Calculated properties

At the r²SCAN+rVV10 level, a Sr<sub>2</sub>La<sub>2</sub>O<sub>5</sub>(130) slab (Cmcm) shows a valence band maximum below the vacuum level of 3.63 eV.
At the r²SCAN level, the (100) surface of BaNb2O6 (Pmma) shows a valence band maximum below the vacuum level of 6.08 eV.
At the r²SCAN level, the (001) surface of CaIn2O4 (Pnma) shows a valence band maximum below the vacuum level of 5.89 eV.
According to r²SCAN, the (310) surface of Sr3MgSi2O8 (C2/c) has a valence band maximum below the vacuum level of 6.03 eV.
At the r²SCAN+rVV10 level, the (0001) surface of GeAs2Te4 (R-3m) shows a valence band maximum below the vacuum level of 4.89 eV.
According to r²SCAN+U, the (100) surface of Mg2GeO4 (Fd-3m) has a valence band maximum below the vacuum level of 7.69 eV.
At the r²SCAN+rVV10 level, the (110) surface of ScSbO4 (Pbcn) shows a valence band maximum below the vacuum level of 7.62 eV.
According to r²SCAN+rVV10, a sodium cyanamide(010) slab (C2/m) has a valence band maximum below the vacuum level of 4.61 eV.